Simulation summary

When Li3YCo2Zr2N6 (10-1) [Cm] is calculated with DFT-r2SCAN (remark: may be polar), the surface energy per unit area is 0.90 J/m^2.
When the (0001) surface of Li2Tc2N3H [P63/mmc] is calculated with DFT-r2SCAN, the surface energy per unit area is 1.10 J/m^2.
When the (0001) surface of MnPdGa [P63/mmc] is calculated with DFT-r2SCAN, the surface energy per unit area is 1.31 J/m^2.
We ran DFT-r2SCAN on the (210) surface of CrRuP [Pnma] and found that its surface energy per unit area is 1.90 J/m^2.
When the (113) surface of TiFe4Si3 [P4/mmm] (no spin) is calculated with DFT-r2SCAN, the surface energy per unit area is 2.87 J/m^2.
We ran DFT-r2SCAN on the (130) surface of CuMn2S3 [Ibam] (remark: may be polar) and found that its surface energy per unit area is 0.72 J/m^2.
When Mn3Pd (10-10) [P63/mmc] is calculated with DFT-r2SCAN, the surface energy per unit area is 1.65 J/m^2.
When Rb2HgSn (110) [Cmcm] is calculated with DFT-r2SCAN, the surface energy per unit area is 0.24 J/m^2.
We ran r²SCAN+rVV10 on the (10-10) surface of 1T-MoS2 [P-3m1] (remark: perhaps lowered by a distortion) and found that its surface energy per unit area is 0.30 J/m^2.
We ran r²SCAN+rVV10 on defect stannite zinc gallium selenide (102) [I-42m] and found that its surface energy per unit area is 0.63 J/m^2.
We ran DFT-r2SCAN on YPtSn (010) [Pnma] and found that its surface energy per unit area is 1.25 J/m^2.
When TiMo2Mn2Ru4Zn2Sb (101) [I4/mmm] is calculated with DFT-r2SCAN, the surface energy per unit area is 2.07 J/m^2.